Computed values

Crystal	Space group	Case	Method	DOS within ~0.4 eV of EF [states/eV per atom]
SrMgInAl2	Imm2	neutral O at an interstitial site, simulation box of 25 atoms	mBEEF	0.261